DFT results

monoclinic Al₄SbN₃ (space group Cm, no. 8), cell parameters taken from Al₄AsN₃ / DFT (r2SCAN) / DOS near E_F (about ±0.2 eV): 0.131 states/eV per atom
WTiO4 (space group Cmmm), at 6 GPa / DFT-PBE / DOS near E_F (about ±0.2 eV): 0.574 states/eV per atom
rhombohedral MgFeO₂ (space group R-3m, no. 166) / DFT (r2SCAN) / DOS near E_F (about ±0.2 eV): 0.413 states/eV per atom / mean Fermi speed: 2.072 10⁵ m/s / spin polarisation of the electronic states near the Fermi level: -100 % / maximum site-projected spin moment: 3.633 Bohr magnetons
hexagonal Ni₂Ge (space group P6₃/mmc, no. 194) / TPSS / DOS near E_F (about ±0.2 eV): 0.591 states/eV per atom
rhombohedral VGe₂Sb (space group R3m, no. 160) / RPBE / DOS near E_F (about ±0.2 eV): 0.872 states/eV per atom / mean Fermi speed: 2.310 10⁵ m/s
trigonal Si₃CGe₂ (space group P3m1, no. 156), +3% isotropic strain within the (0001) plane / SCAN / DOS near E_F (about ±0.2 eV): 0.067 states/eV per atom / strain energy: 20.40 meV atom⁻¹ / mean biaxial stress (tension positive): 6.013 GPa
cubic WSe₃ (space group Pm-3m, no. 221) / DFT-PBE / DOS near E_F (about ±0.2 eV): 0.687 states/eV per atom / mean Fermi speed: 5.967 10⁵ m/s
tetragonal Na₄CuTl₃ (space group P-4m2, no. 115) / DFT-PBEsol / DOS near E_F (about ±0.2 eV): 0.366 states/eV per atom
TiSnSe4, sheet / vdW-DF2 (remark: doubtful) / DOS near E_F (about ±0.2 eV): 0.221 states/eV per atom
GeSe₂, sheet, biaxial strain ε_∥ = +0.8% / DFT-PBE (remark: doubtful) / DOS near E_F (about ±0.2 eV): 0.266 states/eV per atom
monoclinic TaHfTe₄ (space group P2/m, no. 10) / PBE+D3(BJ) / DOS near E_F (about ±0.2 eV): 0.511 states/eV per atom
Ru2Co3Ni3 (space group P4mm), on the lattice of Fe2Co3Ni3 / DFT-PBEsol / DOS near E_F (about ±0.2 eV): 1.548 states/eV per atom / spin polarisation of the electronic states near the Fermi level: -6.12 % / maximum site-projected spin moment: 0.935 Bohr magnetons
Ta2PSbS2 (space group Cm), +1.5% shear strain between [010] and [100] / MS2 / DOS near E_F (about ±0.2 eV): 0.328 states/eV per atom
trigonal AuBNBr (space group P3m1, no. 156) / vdW-DF-cx (remark: doubtful) / DOS near E_F (about ±0.2 eV): 0.181 states/eV per atom
CoZrP2 (space group P4/nmm), +3% uniaxial strain along [001], other dimensions held / revPBE / DOS near E_F (about ±0.2 eV): 0.625 states/eV per atom
rhombohedral Ta₄WC₅ (space group R-3m, no. 166), -0.75% isotropic strain within the (0001) plane / DFT-PBE / DOS near E_F (about ±0.2 eV): 0.338 states/eV per atom / strain energy: 2.365 meV atom⁻¹ / mean biaxial stress (tension positive): -4.498 GPa
tetragonal CuGeO₂ (space group P4/nmm, no. 129), cell parameters taken from SnGeO₂ / rev-vdW-DF2 (remark: doubtful) / DOS near E_F (about ±0.2 eV): 0.257 states/eV per atom
Ti4C3N (space group R-3m) / AM05 / DOS near E_F (about ±0.2 eV): 0.205 states/eV per atom
gamma-CuTi-type ZrAg / DFT (r2SCAN) / DOS near E_F (about ±0.2 eV): 0.542 states/eV per atom / mean Fermi speed: 5.047 10⁵ m/s
orthorhombic NiSi (space group Pmmn, no. 59), +3.6% isotropic strain within the (001) plane / DFT-PBE / DOS near E_F (about ±0.2 eV): 0.306 states/eV per atom / mean Fermi speed: 5.511 10⁵ m/s / strain energy: 26.96 meV atom⁻¹ / mean biaxial stress (tension positive): 9.727 GPa
tetragonal PbCdSe₂ (space group P4/mmm, no. 123) / DFT-PBEsol / DOS near E_F (about ±0.2 eV): 0.164 states/eV per atom / mean Fermi speed: 6.619 10⁵ m/s / G_Hill: 27.14 GPa / E_Hill: 70.73 GPa / elastic tensor component C11: 94.07 GPa / elastic tensor component C12: 58.97 GPa
LiCuAl2 (space group Fm-3m) / DFT (r2SCAN) / DOS near E_F (about ±0.2 eV): 0.202 states/eV per atom / mean Fermi speed: 9.108 10⁵ m/s
TiN / DFT (r2SCAN) / DOS near E_F (about ±0.2 eV): 0.407 states/eV per atom / mean Fermi speed: 7.337 10⁵ m/s
tetragonal Ni₃Hg₂Ga (space group P4/mmm, no. 123), cell parameters taken from Ni₃Zn₂Ga / DFT-PBE / DOS near E_F (about ±0.2 eV): 0.451 states/eV per atom